DFT results

Crystal	Symmetry	Method	Cell volume per atom [Å3/atom]
LiFeO2	C2/m	HSE	9.1